First-principles data

When F-43m 3C-SiC with 1.56% Mg occupancy of the Si site (7.6×10²⁰ cm⁻³) (without spin-orbit coupling, periodic arrangement of neutral dopant atoms, undoped bulk r2SCAN cell dimensions) is calculated with TASK on r²SCAN geometries (remark: not checked against measurements; one dopant per cell can't show mixed charge states), the number of free carriers per dopant in the host's bands is 0.00. We ran LAK on r²SCAN geometries on α-Ga$_{2}$O$_{3}$ (R-3c) with a 3.12% Mo fraction on the Ga sublattice (1.3×10²¹ cm⁻³) (without spin-orbit coupling, periodic arrangement of neutral dopant atoms, undoped bulk r2SCAN cell dimensions) (remark: not checked against measurements; one dopant per cell can't show mixed charge states) and found that its number of free carriers per dopant in the host's bands is 0.00. When Ti-doped 4H-SiC (P6₃mc, 1.56% of Si sites substituted, 7.6×10²⁰ cm⁻³) (charge-neutral periodic doping, quasicubic site bonded to 4 carbon atoms, cell fixed to the undoped r2SCAN lattice, dopant site symmetry 3m, no spin-orbit interaction) is calculated with HSE06 on r²SCAN geometries (remark: not checked against measurements; another form is close in energy, and other methods may prefer it), the number of free carriers per dopant in the host's bands is 0.00 and the calculated gap between the doped cell's filled and empty bands (at the sampled k-points) is 3.102 eV. We ran LAK on r²SCAN+rVV10 geometries on 2H-phase WSe$_{2}$ (P63/mmc) with 4.17% Tc-for-W substitution (dopant concentration 6.7×10²⁰ cm⁻³) (layered bulk, q = 0 dopants in a periodic supercell, cell fixed at the host r2SCAN+rVV10 lattice, dopant site mm2, spin-orbit coupling not included) (remark: not checked against measurements; another form is close in energy, and other methods may prefer it; one dopant per cell can't show mixed charge states) and found that its number of free carriers per dopant in the host's bands is 0.00.